First-principles data

LAK + Landauer transport gives S substituting for Al at the Σ3 (112)[1-10] symmetric tilt grain boundary in CsCl-type RuAl (2.29 solute atoms per nm²) (remark: the same calculation in r2SCAN missed its lab check on pure metals' clean boundaries; may not be converged) a specific resistance added to the clean boundary's of 0.154 fΩ m², a specific resistance of 0.850 fΩ m², a mean electron reflection probability of 53.7 % and a Landauer conductance per area of 0.6317 ×10¹⁵ S/m².
PBE0-D3(BJ)//ωB97X-D3(BJ) gives the pre-reaction complex of the gas-phase protolysis NbF5 + HCOOH → Nb(HCOO)F4 + HF (spin singlet) (remark: not checked against measurements) an enthalpy at 298 K relative to the separated reactants of -90.9 kJ/mol.